First-principles data

## amorphous oxide with a metal composition of In:Ga:Zn = 2:1:3, O atom (bonded to 2 In and 1 Ga; 3.95 Å from the defect) at interstitial H (charge +1; as a hydroxyl; nearest metals Zn at 2.4 Å, Zn at 2.5 Å, In at 2.5 Å, Ga at 2.7 Å and In at 2.7 Å)
r²SCAN results
remark: such values missed their lab check; a learned potential made the glass; includes a lasting rearrangement of the glass
C_Q(¹⁷O): 4.20 MHz
quadrupole asymmetry parameter η: 0.35

## CH₃CCH₂* → CH₂CCH₂* + H* on the Mo/Si-terminated (110) surface of tetragonal MoSi₂
rev-vdW-DF2 results
dTS(C-H), breaking bond: 1.69 Å
magnitude of the TS imaginary frequency with the slab atoms held fixed: 693 cm^-1
net charge on the adsorbate at the saddle point (Bader partitioning): -1.64 e
ΔZPE‡ (forward): -0.10 eV

## amorphous oxide with a metal composition of In:Ga:Zn = 10:1:1, O atom (bonded to 2 In and 1 Zn; 3.07 Å from the defect) at interstitial H (charge -1; as H on metal; nearest metals In at 1.9 Å, In at 2.2 Å, Ga at 2.9 Å, Zn at 2.9 Å and In at 3.1 Å)
r²SCAN results
remark: not checked against measurements; a learned potential made the glass; usually not the lowest form at this charge; without the cell's charged background, about 0.2 eV higher per unit of positive charge; with the core hole its sign may differ
initial-state O 1s core-level binding energy shift relative to the O average in the defect-free film: -0.18 eV
defect-induced initial-state shift in the O 1s binding energy of the same atom: 0.07 eV

## polar orthorhombic (Pca21) ZrO₂ with Sc on 12.5% of the cation sites and W on 6.25% of the cation sites, zero external stress, one special quasi-random Zr₂₆Sc₄W₂O₆₄ cell, domain-wall-free switching with interchange of the spacer and polar layers
HSE06 on r²SCAN+rVV10 geometries results
remark: not checked against measurements; may be too low, as this method's own top may lie elsewhere; another path to the same state is lower
ferroelectric switching barrier: 12.4 meV per formula unit

## am-Ga₂O₃, Ga atom (bonded to 4 O at 1.83 to 1.96 Å), defect-free, melt-quenched sample 7
LAK on r²SCAN geometries results
remark: such values missed their lab check; a learned potential made the glass
nuclear quadrupole coupling constant C_Q of ⁷¹Ga: 22.8 MHz

## bixbyite indium oxide (Ia3̄, cubic), Sn-vacancy pair (Sn_{In}–V_{In}), on In bonded to 6 O at 2.18 Å on average and In bonded to 6 O at 2.19 Å on average, magnetization 1 μB per cell at charge -1 and 0 μB per cell at charge -2, not the lowest-energy form at charge -2
HSE06 + one-dimensional multiphonon theory results
remark: one charge is never the lowest (negative U); such values missed their lab check badly, and real capture can be far faster
σn(T = 300 K) for direct multiphonon capture of an electron at a defect of charge -1: 5.7e-17 cm²
σn(T = 150 K) for direct multiphonon capture of an electron at a defect of charge -1: 2.7e-17 cm²
σn(T = 450 K) for direct multiphonon capture of an electron at a defect of charge -1: 7.1e-17 cm²
nonradiative electron capture coefficient at 300 K, direct multiphonon emission, for a center initially in charge state -1: 1.4e-09 cm³/s
local Arrhenius activation energy of the electron-capture cross-section σn at about 300 K, trap charge -1 before capture: 0.02 eV

## Mg_1 on monolayer MoTe₂
transition-state theory on PBEsol with r²SCAN+rVV10's prefactor results
remark: the same calculation in r2SCAN+rVV10 missed its lab check on barriers; only a scale, as the barrier is under 3 kT
jump rate per path along the easiest diffusion direction at 100 °C: 1.9e+11 s⁻¹
jump rate per path along the easiest diffusion direction at 250 °C: 4.4e+11 s⁻¹
jump rate per path along the easiest diffusion direction at 400 °C: 7e+11 s⁻¹

## Cr segregant at the Σ3 (112)[11̄0] STGB in bcc Mo, one segregated atom for every 0.73 nm² of boundary
r²SCAN results
remark: not checked against measurements
free-surface segregation energy, ΔE_seg^FS, relative to substitutional solute in bulk Mo, for the lowest-energy site on either fracture surface (negative = segregation favored): -0.41 eV

## corundum (alumina), Hf-Zn pair (Hf_{Al}–Zn_{Al}), charge +1, spin 1/2, about C1 symmetry, nucleus: O with 2 Al at 1.86 to 1.88 Å, 1 Hf at 2.09 Å and 1 Zn at 2.12 Å, 3.99 Å from the atom with the most spin
r²SCAN on HSE06 geometries results
remark: HSE06, which gave the structure, may spread the hole too far; in a test radical the isotropic part was over 25% off the all-electron value
¹⁷O hyperfine coupling (Axx + Ayy + Azz)/3: -24.7 MHz
¹⁷O dipolar hyperfine coupling T (A∥ = a_iso + 2T): -19.6 MHz

## Ga dangling bond back-bonded to three N atoms near the interface of SiO₂ on the polar faces of Al₀.₂₅Ga₀.₇₅N, 0.6 Å into the Al0.25Ga0.75N from interface 1, the metal face, (0001), of Al0.25Ga0.75N against SiO2, total charge 0, reaction: among the atoms of Ga• + HF, a step that breaks F-H and forms Al-F and O-H
RPBE results
remark: one path at one site in one model; a more direct path may be much lower; an end point may not be fully relaxed; a doubtful saddle; no saddle lies above both ends; more than one step, with one saddle converged; the path dips below its end; not checked against measurements
reverse barrier: 0.88 eV

## surface obtained by adding 6.3 F atoms per nm² to bare Al(100), recoil ejection of F from the surface, T = 0 K, cell area A = 1.27 nm², E_recoil = 8.199 eV, outward and ⊥ surface, outermost F bound to 1 surface Al, single trajectory
r²SCAN molecular dynamics results
instantaneous restoring force experienced by F at time 6.16 fs: 4.59 eV/Å
instantaneous restoring force experienced by F at time 13.51 fs: 3.55 eV/Å
instantaneous restoring force experienced by F at time 21.03 fs: 2.67 eV/Å
instantaneous restoring force experienced by F at time 32.28 fs: 1.30 eV/Å
instantaneous restoring force experienced by F at time 45.99 fs: 0.55 eV/Å
instantaneous restoring force experienced by F at time 58.79 fs: 0.27 eV/Å

## ordered Hf₀.₅Zr₀.₅O₂ (Pc, monoclinic), Sr-Sr pair (Sr_{Hf}–Sr_{Hf}), polar orthorhombic phase, Hf and Zr in alternate (001) planes, charge -1, spin 1/2, about C1 symmetry, nucleus: Zr with 7 O at 2.02 to 2.29 Å, 3.99 Å from the atom with the most spin
DD-PBE0 on HSE06 geometries results
remark: this charge is never the stable one
e²qQ/h (⁹¹Zr): 23.4 MHz
net spin within the atom's Voronoi cell: 0.010 electrons

## Ta2AlC (P63/mmc), Pt migration by the vacancy mechanism, on Al's site, paired with a vacancy of Al
r²SCAN results
local magnetic moment on Pt in the most stable configuration: 0 Bohr magnetons
ground-state relaxation volume: 1.6 Å^3
closest Pt-Ta contact in the lowest-energy structure: 2.85 Å
closest Pt-Al contact in the lowest-energy structure: 2.88 Å

## reaction Me-amd* → CH3NC(CH3)NCH2* + H* on Ru(10-15) precovered with 17.7 Si per nm², 1.35 nm² cell, Me-amd: N,N'-dimethylacetamidinate
r²SCAN+rVV10//rev-vdW-DF2 results
remark: the same calculation in rev-vdW-DF2 missed its lab check on clean surfaces' barriers; the surface itself rearranges; the layer rearranges into a lower form than its reference; the layer is metastable; a lower path, on which other bonds change too, may exist
activation barrier relative to the adsorbed reactant: 1.70 eV

## gaseous Mg(NEtMe)(OH), name: (ethylmethylamido)(hydroxo)magnesium
binary-encounter-Bethe (BEB) theory on G0W0 levels//ωB97X-D3(BJ) results
remark: this method missed its lab check
peak electron-impact total ionization cross section (TICS): 16.6 Å²

## cubic silicon (Si) (Fd3̄m, cubic), interstitial Co at the perfect screw dislocation, Burgers vector 1/2⟨110⟩, line along ⟨110⟩, core structure: glide set, reconstructed with a double period, one defect per 15.4 Å of line
r²SCAN results
remark: not checked against measurements
ε(0/-1) − E_VBM,bulk at the core: 0.37 eV
ε(+1/0) − E_VBM in the bulk: 0.55 eV

## amorphous oxide with a metal composition of In:Ga:Zn = 4:1:1, In atom (bonded to 7 O; 2.95 Å from the defect) at interstitial H (charge -1; as H on metal; nearest metals Zn at 1.6 Å, In at 1.9 Å, Ga at 2.8 Å, In at 2.9 Å and Ga at 3.0 Å)
LAK on r²SCAN geometries results
remark: such values missed their lab check, which had only other elements; a learned potential made the glass; usually not the lowest form at this charge; includes a lasting rearrangement of the glass
C_Q (e²qQ/h) of ¹¹⁵In: 236 MHz

## reaction Ni(CH2CHCH2)(Cp)* → Ni(Cp)* + CH2CHCH2* on Al-terminated Ni2Al3(10-11)
RPBE//rev-vdW-DF2 results
activation barrier relative to the adsorbed reactant: 0.65 eV
apparent activation energy relative to the gas-phase reactant: 0.28 eV

## Ge(110), with one H on each top Ge atom, etch step (*Ge)(*GeH)2GeBr + HBr(g) → (*GeH)2GeBr2 + *GeH (HBr breaking the Ge-Ge back bond), 1.36 nm² cell
HSE06-D3(BJ)//r²SCAN+rVV10 results
remark: r2SCAN+rVV10 missed its lab check on barriers
forward barrier from the adsorbed state: 1.98 eV
ΔETS vs. isolated reactants: 1.72 eV
reverse barrier: 1.90 eV

## amorphous In-Ga-Zn oxide (In:Ga:Zn = 2:1:2), O atom (bonded to 3 In and 1 Ga; 2.68 Å from the defect) at an O vacancy holding one H (charge +1; as H on metal; the missing O was bonded to 2 In and 1 Ga; nearest metals In at 2.0 Å, Ga at 2.0 Å, In at 2.1 Å, Ga at 3.2 Å and Zn at 3.6 Å)
HSE06 on r²SCAN geometries results
remark: such values missed their lab check; a learned potential made the glass; includes a lasting rearrangement of the glass
C_Q(¹⁷O): 2.57 MHz

## 4H-silicon carbide, Cl-Ga pair (Cl_{C}–Ga_{Si}), 4H polytype, charge -1, spin 1/2, on the hexagonal site of C and the hexagonal site of Si, about C1 symmetry, nucleus: Cl with 2 Si at 2.15 to 2.45 Å and 1 Ga at 2.32 Å, part of the defect, 2.45 Å from the atom with the most spin
DD-PBE0 on HSE06 geometries results
remark: the isotropic part lacks core polarization
³⁵Cl isotropic hyperfine coupling constant: 16.1 MHz
A_aniso(³⁵Cl) (A∥ = A_iso + 2A_aniso): 2.66 MHz

## an extra He atom in amorphous Ta4N5, in one cell, at the most stable site, with nearby atoms N 2.44, N 2.44, N 2.47, N 2.49, N 2.51, N 2.51, Ta 2.59, Ta 2.71, Ta 2.76, Ta 3.08, Ta 3.18 Å away
r²SCAN results
remark: a learned potential made the glass
lowest of the three local vibrational mode (LVM) frequencies of He in the frozen host: 244 cm^-1
vibrational wavenumber of He in the frozen host (intermediate of three modes): 386 cm^-1
He vib. freq. (highest of 3, fixed host): 493 cm^-1

## amorphous In-Ga-Zn oxide (In:Ga:Zn = 1:3:6), O atom (bonded to 1 Ga and 2 Zn; 3.03 Å from the defect) at an O vacancy (charge 0; the missing O was bonded to 4 Zn; nearest metals Zn at 1.6 Å, Zn at 1.8 Å, Zn at 1.9 Å, Zn at 2.6 Å and Ga at 3.5 Å)
LAK on r²SCAN geometries results
remark: such values missed their lab check; a learned potential made the glass
C_Q(¹⁷O): 4.45 MHz

## the reaction Zn(iPr-amd)(C2H5)* → Zn(iPr-amd)* + C2H5* on Co(0001), iPr-amd: N,N'-diisopropylacetamidinate
RPBE//rev-vdW-DF2 results
remark: the reactant is unbound in this method, so this means little
activation barrier relative to the adsorbed reactant: 0.72 eV